First-principles data

K2 O2 Pd1 [Immm] by SCAN → volume per atom 17.0 Å^3/atom